Computed values

VMoSSeTe2 [P3m1] by WC => density of states within about 0.4 eV of the Fermi energy 0.365 states/eV per atom, near-EF spin polarization -21.52 %, maximum spin magnetic moment on a single atom 0.667 Bohr magnetons
HfZrNb2O8 [P-4m2], (001) in-plane biaxial strain of +1% by GGA-PBE (remark: doubtful: the average over energy may be far from the value at the Fermi level itself, and can even change the other way) => density of states within about 0.4 eV of the Fermi energy 0.508 states/eV per atom
TaNb6C7 [R-3m], in the TaNb6N7 lattice by vdW-DF-C09 => density of states within about 0.4 eV of the Fermi energy 0.354 states/eV per atom
Hf2VRh [I41/amd] by RPBE => density of states within about 0.4 eV of the Fermi energy 1.026 states/eV per atom